{"compound": "orthorhombic Sc2SSe2", "space_group": "No. 71", "method": "vdW-DF-cx", "me* [m0]": 0.43}
{"compound": "tetragonal NaCdPTe4", "space_group": "No. 82", "method": "PBEsol", "me* [m0]": 1.78}
{"compound": "orthorhombic ordered Al0.75In0.25P0.75Sb0.25", "space_group": "No. 25", "method": "r2SCAN", "me* [m0]": 0.30}
{"compound": "Cd2SnSiN4", "space_group": "I-4", "method": "r2SCAN", "me* [m0]": 0.16}
{"compound": "monoclinic ordered CuIn0.5Al0.5O2", "space_group": "No. 10", "method": "mBJ", "me* [m0]": 0.64}
{"compound": "monoclinic BaSr4N2Te2", "space_group": "No. 12", "method": "r2SCAN+D3(BJ)", "me* [m0]": 0.69}
{"compound": "orthorhombic ordered Cs0.5Rb0.5I0.5Br0.5", "space_group": "No. 44", "method": "r2SCAN+D3(BJ)", "me* [m0]": 0.38}
{"compound": "rhombohedral ordered ZnSe0.2Te0.8", "space_group": "No. 160", "method": "r2SCAN", "me* [m0]": 0.14}